DFT results

crystal; system; method; remark; activation energy with respect to the adsorbed reactant [eV]; apparent barrier referenced to separated reactants [eV]; energy barrier of the reverse step [eV]; energetic span δE, max(E_j − E_i) with state j after state i [eV]
clean Si(001)-(2×1) under −3.0% biaxial strain; reaction SiH2Cl2(g) → SiHCl2* + H* (dissociative adsorption) at the two atoms of one dimer (bare Si and bare Si), cell cross-section 2.22 nm² parallel to the surface; HSE06-D3(BJ)//r2SCAN+rVV10; r2SCAN+rVV10 missed its lab check on barriers; 0.30; -0.35; 2.13; 0.30
bare TiN film surface, (100) orientation; reaction SiMe3Cl → SiMe3* + Cl* (dissociative adsorption), cell cross-section 1.16 nm² parallel to the surface; r2SCAN+rVV10; "this method missed its lab check on barriers; its electronic state is in doubt"; 0.86; 0.16; 1.14; 0.86